Simulation summary

Within DFT-PBEsol, a (10-11)-oriented surface of WRh3 (P6_3/mmc) (t_film = 9.6 Å) is found to have a vacuum work function of 4.68 eV.
Within DFT-HSE06, a (110)-oriented surface of Ti4WCo3 (P4/mmm) (t_film = 10.7 Å) is found to have a vacuum work function of 4.39 eV.